[N12] SrCaSiGeN2 [Pm, monoclinic]: calculated energy band gap = 0.0 eV